Simulation summary

[r2SCAN+rVV10] amorphous InGaZnO4 with 6.9 OH per nm², band of the Si-N stretch of NH bonded to C and Si (mixed with the rock of SiH2 bonded to N and O; one mode per cell) at the reacting site before the step O-SiH2(NHtBu)* + H2O → O-SiH2(OH)* + tBuNH2 (earlier: SiH2(NHtBu)2 binds at O-H and loses NHtBu as tBuNH2), 1.2 nm² cell (remark: such values missed their lab check in r2SCAN+rVV10; one small patch, and a learned potential made the glass): harmonic wavenumber = 618 cm-1
[RPBE at r2SCAN's lattice] zinc-blende InP (space group #216), (C_{P}–Se_{P}) defect complex, Cs-symmetric defect, net charge 0: mean distance from C to 4 In neighbours (for the defect's C, 64-site cell, one k-point) = 2.227 Å
[LAK on r2SCAN geometries] amorphous 1:3:6 indium-gallium-zinc oxide, Zn atom (with a share of the trapped electrons; neighbours O at 1.99, 2.04 and 2.09 Å; nearest metal Ga at 2.36 Å; 4.92 Å from the defect) at interstitial H (charge -1; as a hydroxyl; nearest metals Zn at 2.4 Å, Ga at 2.4 Å, Ga at 2.6 Å, Ga at 2.8 Å and Zn at 3.1 Å) (remark: such values missed their lab check; a learned potential made the glass; metals trap two of the electrons, and in HSE06 such forms are almost never as stable as charge +1): quadrupole coupling C_Q of ⁶⁷Zn = 31.3 MHz, field-gradient asymmetry η = 0.52
[r2SCAN+rVV10] bare monoclinic WO3(001), etch step *W + *OH + HF(g) → *W-F + H2O(g) (HF turning OH into H2O; once the site has reacted with 1 HF), 1.08 nm² cell (remark: not checked against measurements; the barrier may be largely the molecule's release from another site): activation barrier (from the adsorbed state) = 0.04 eV, transition-state energy (relative to the separated reactants) = -0.88 eV, reverse barrier (from the adsorbed products) = 0.11 eV
[RPBE on rescaled r2SCAN geometries] Cu (space group #225), (111) cleavage with Sn replacing Cu atoms at the fracture plane, tin sheet concentration 18.09/nm², equivalent to 1 in each primitive planar cell, neutral supercell, split at an interlayer distance of 2.06 Å (remark: not checked against measurements): relaxed work of separation (both faces together) = 0.811 J/m²
[LAK on r2SCAN geometries] GaAlAs2 (P-4m2) containing 1.4×10²¹ Cd atoms/cm³ in place of 12.5% of the Ga atoms, periodically doped ordered alloy, neutral impurities, r2SCAN cell parameters from before doping, excluding SOC (remark: the same calculation in HSE06 missed its lab check): rise of the absorption edge = 0.309 eV
[PW6B95-D3(BJ)//ωB97X-D3(BJ)] the gas-phase protolysis RuClF4 + HCl → RuCl2F3 + HF (remark: the same calculation in ωB97M-V missed its lab check on activation energies): activation enthalpy at 298 K (from separated reactants, quartet path) = -32.4 kJ/mol
[HSE06 on r2SCAN geometries] amorphous 2:1:1 indium-gallium-zinc oxide, O atom (bonded to 4 In; 3.38 Å from the defect) at interstitial H (charge +1; as a hydroxyl; nearest metals Zn at 2.5 Å, In at 2.5 Å, Ga at 2.7 Å, In at 2.7 Å and In at 2.9 Å) (remark: such values missed their lab check; a learned potential made the glass; includes a lasting rearrangement of the glass): quadrupole coupling C_Q of ¹⁷O = -2.32 MHz
[LAK on r2SCAN geometries] amorphous 1:1:2 indium-gallium-zinc oxide, Zn atom (bonded to 4 O; 3.57 Å from the defect) at an O vacancy holding one H (charge -1; as H on metal; the missing O was bonded to 1 In, 1 Ga and 2 Zn; nearest metals In at 2.0 Å, Zn at 2.0 Å, Zn at 2.1 Å, Ga at 2.2 Å and Zn at 3.4 Å) (remark: such values missed their lab check; a learned potential made the glass; metals trap two of the electrons, and in HSE06 such forms are almost never as stable as charge +1): quadrupole coupling C_Q of ⁶⁷Zn = -20.0 MHz
[HSE06-D3(BJ)//r2SCAN+rVV10] hydroxylated (010) surface of β-Ga2O3 with terminal and bridging OH densities of 5.8 and 5.8 nm⁻², respectively, reaction O-H* + ZnCl2 → O-ZnCl* + HCl (first ligand exchange), in-plane supercell area 1.37 nm² (remark: r2SCAN+rVV10 missed its lab check on barriers; a higher saddle may lie on the way; a lower path may exist; the saddle covers only a later part of the step; the saddle covers only part of the step): reverse barrier (from the adsorbed products) = 0.68 eV
[r2SCAN meta-GGA] amorphous In-Ga-O with In:Ga = 1:2, Ga atom (with a share of the trapped electrons; neighbours O at 1.86, 1.88 and 1.90 Å; nearest metal In at 2.50 Å; 2.56 Å from the defect) at interstitial H (charge -1; as a hydroxyl; nearest metals Ga at 2.3 Å, Ga at 2.4 Å, Ga at 2.6 Å, Ga at 3.0 Å and In at 3.3 Å) (remark: a learned potential made the glass; metals trap two of the electrons, and in HSE06 such forms are almost never as stable as charge +1): gain of s electrons in the atom's sphere (relative to the same atom without the defect) = 0.12
[RPBE] Pd hopping along the Cu/TiN coincidence interface (Cu(111) ∥ TiN(111), Ti-terminated), surface cell ratio 4:3, misorientation 30°, ε1 = -2.4% and ε2 = -2.4% in TiN (remark: the same calculation in r2SCAN missed its lab check; an idealized interface; may depend on the cell's width): activation energy in the easiest direction minus the bulk's = -0.42 eV, activation energy in the easiest direction minus the bulk's, plus the segregation energy = -0.68 eV
[r2SCAN+rVV10] ZnEt2 adsorbed on bare amorphous HfO2, adsorbed as the whole molecule, 0.84 per square nanometre (remark: one small patch, and a learned potential made the glass; at best metastable, as a reacted form is lower in r2SCAN+rVV10): deformation energy of the surface = 0.95 eV, deformation energy of the adsorbate = 1.46 eV, interaction energy of the deformed adsorbate and surface = -4.20 eV, nonlocal dispersion term of the adsorption energy = -0.50 eV
[RPBE//r2SCAN+rVV10] β-Si3N4(10-10) with 6.0 × 10¹⁴ H atoms/cm² adsorbed on the previously clean surface, removal of one surface atom as NH3(g), 1.32 nm² slab cell (remark: not checked against measurements; a rebuilt layer, which a real surface needn't reach; an upper bound): removal energy (at the easiest site found, with any ligands taken from the surface) = 3.86 eV
[r2SCAN+rVV10] orthorhombic (Pca2_1) HfO2(111) ferroelectric capacitor with Ru(0001) electrodes at zero bias, 6 cation planes thick, hcp Ru strained to fit the film, abrupt single-domain model, polarization counted from cubic fluorite, with 1/2 H added for each outermost cation at its top interface, polarized away from the top interface, planes counted from the interface that the polarization points away from (remark: not checked against measurements): out-of-plane polar cation-anion offset in cation plane 1 = 0.17 Å, out-of-plane polar cation-anion offset in cation plane 2 = 0.18 Å, out-of-plane polar cation-anion offset in cation plane 3 = 0.17 Å, out-of-plane polar cation-anion offset in cation plane 4 = 0.17 Å, out-of-plane polar cation-anion offset in cation plane 5 = 0.17 Å, out-of-plane polar cation-anion offset in cation plane 6 = 0.22 Å
[transition-state theory on rev-vdW-DF2//r2SCAN+rVV10] α-Al2O3(0001) bearing 15.3 bridging OH per nm² (hydroxylated), reaction O-BCl2* + H2O → O-BCl(OH)* + HCl (co-reactant's ligand exchange; following O-H* + BCl3 → O-BCl2* + HCl; the grafted B is bonded to one O of the surface), A_cell = 1.37 nm² (remark: r2SCAN+rVV10 missed its lab check on barriers; a lower path may exist): log10 of the rate constant of crossing the barrier in s⁻¹ (from the adsorbed state, 300 °C) = 7.8, log10 of the rate constant of crossing the barrier in s⁻¹ (from the adsorbed state, 400 °C) = 8.3